Compound, Symmetry, System, Method, Remark, E_f [eV]
tantalum carbide, "P63mc, hexagonal", "neutral interstitial C (C_{i}), Ta-rich environment, 32 atoms per supercell", PET-OMat-S (machine-learned potential), -, 2.21
Hf2S5SeTa, "P3m1, trigonal", "neutral Ta-on-Hf antisite (TaHf) (site 2 of 2), pure-element reservoirs, 36-atom supercell", GGA-PBE, doubtful: it includes the strain energy of another functional's geometry, 1.73
Cd3ZnS4, P-42m, "neutral Zn interstitial, under -0.5% of biaxial strain in the (001) plane, 32-atom cell, from the pure elements", LDA, doubtful: it includes the strain energy of another functional's geometry, 1.97
lithium aluminide, "I41/amd, tetragonal", "neutral missing Al atom (VAl), (001) biaxial strain ε = -0.75%, 32-atom cell, Al-rich limit", GGA-PBEsol, -, 0.83
fluorite-type cobalt disilicide, "Fm-3m, cubic", "neutral missing Si atom (VSi), Si-rich environment, 24 atoms per supercell", r²SCAN, doubtful: it includes the strain energy of another functional's geometry, 2.76
Se6Sn2Ti, "R-3, rhombohedral", "neutral missing Se atom (VSe), pure-element reservoirs, 36-atom supercell", PBE+D3(BJ), -, 0.70
In3Al2As3Sb2, Cm, "neutral In interstitial, 30-atom cell, from the pure elements", PBE+D3(BJ), doubtful: it includes the strain energy of another functional's geometry, 1.81
MoNbRuTi, "F-43m, cubic", "neutral Ru-on-Ti antisite (RuTi), pure-element reservoirs, 32-atom supercell", GGA-PBEsol, -, 0.62
ordered CdS0.5Te0.5, "R3m, rhombohedral", "neutral H interstitial (H_{i}), pure-element reservoirs, 28-atom supercell", GGA-PBEsol, -, 1.27
ordered Ga0.6Al0.4As, "R3m, rhombohedral", "neutral missing Al atom (VAl) (site 2 of 2), pure-element reservoirs, 40-atom supercell", PBEsol+D3, doubtful: it includes the strain energy of another functional's geometry, 3.83
α′-Ag3In, "Pm-3m, cubic", "neutral missing Ag atom (VAg), Ag-rich environment, 32 atoms per supercell", MACE-MPA-0 (machine-learned potential), -, 0.52
Sb4Se3Te3, P1, "neutral Te-on-Sb antisite (site 3 of 4), 30-atom cell, from the pure elements", SevenNet-l3i5 (machine-learned potential), -, 0.63
Hf2S2SeTe, P3m1, "neutral Hf vacancy (6-fold site), 24-atom cell, from the pure elements", rVV10, "doubtful: the cell, or its vacuum, may be too small for this result", 6.11
S8Sn3W, "R-3m, rhombohedral", "neutral interstitial S (S_{i}), pure-element reservoirs, 24-atom supercell", PW91, doubtful: it includes the strain energy of another functional's geometry, 0.47
AlInNSb, "R3m, rhombohedral", "neutral F interstitial (F_{i}), pure-element reservoirs, 28-atom supercell", GGA-PBEsol, doubtful: it includes the strain energy of another functional's geometry, -3.38
Bi3TeSe2, P3m1, "neutral Se vacancy (site 3 of 4), 36-atom cell, from the pure elements", PET-OMat-S+D3(BJ) (machine-learned potential), -, 2.20
ordered CuIn0.5Ga0.5O2, "C2/m, monoclinic", "neutral missing In atom (VIn), pure-element reservoirs, 32-atom supercell", GGA-PBEsol, -, 4.83
ordered Sn0.5Ge0.25Si0.25, "P3m1, trigonal", "neutral missing Sn atom (VSn) (site 3 of 4), pure-element reservoirs, 32-atom supercell", LDA, doubtful: it includes the strain energy of another functional's geometry, 2.87
HfS4Sn, "P-3m1, trigonal", "neutral missing Hf atom (VHf), pure-element reservoirs, 24-atom supercell", PBE+D3(BJ), -, 8.06
AgTa3, "Pm-3n, cubic", "neutral missing Ag atom (VAg), Ag-rich environment, 32 atoms per supercell", PET-MAD-S 1.6 (machine-learned potential), -, 2.34
AlAs2Ga2Sb, "P3m1, trigonal", "neutral interstitial Al (Al_{i}), pure-element reservoirs, 24-atom supercell", PET-MAD-S 1.6 (machine-learned potential), -, 2.18
C6Ta5Zr, "P-3m1, trigonal", "neutral missing Ta atom (VTa) (site 1 of 3), pure-element reservoirs, 36-atom supercell", GGA-PBE, -, 4.00
Mg2O3Zn, "P21/m, monoclinic", "neutral missing O atom (VO) (next to 4 Mg and 2 Zn), pure-element reservoirs, 24-atom supercell", revTPSS, doubtful: it includes the strain energy of another functional's geometry, 5.56
cubic Laves phase Ir2Y, -, "neutral Ir-on-Y antisite (IrY), Ir-rich environment, 24 atoms per supercell", r²SCAN, -, 1.15
Ti, Fm-3m, "neutral Ti interstitial, 27-atom cell, from the pure elements", revPBE, doubtful: it includes the strain energy of another functional's geometry, 3.70
ordered Sc0.25In0.25Al0.5N, "P3m1, trigonal", "neutral missing Sc atom (VSc), pure-element reservoirs, 32-atom supercell", vdW-DF-C09, doubtful: it includes the strain energy of another functional's geometry, 10.15
BiRuO3, R3c, "neutral O vacancy, 30-atom cell, from the pure elements", GGA-PBEsol, -, 3.13
ordered In0.6Ga0.4As0.6Sb0.4, "Cm, monoclinic", "neutral As-on-In antisite (AsIn) (next to 1 As and 3 Sb), pure-element reservoirs, 30-atom supercell", PBEsol+D3, doubtful: it includes the strain energy of another functional's geometry, 1.11
ordered HfS0.5Se1.5, "P3m1, trigonal", "neutral interstitial Hf (Hf_{i}), pure-element reservoirs, 24-atom supercell", LDA, doubtful: it includes the strain energy of another functional's geometry, -1.75
graphite (carbon), "P63/mmc, hexagonal", "neutral F interstitial (F_{i}), pure-element reservoirs, 48-atom supercell", GGA-PBE, doubtful: it includes the strain energy of another functional's geometry, 0.88
GeSi5N8, Pm, "neutral Ge-on-Si antisite (site 4 of 5), 28-atom cell, from the pure elements", r²SCAN, -, 2.67
Mo2S2SeTe, P3m1, "neutral Se vacancy (site 2 of 2), 36-atom cell, from the pure elements", LDA, doubtful: it includes the strain energy of another functional's geometry, 3.20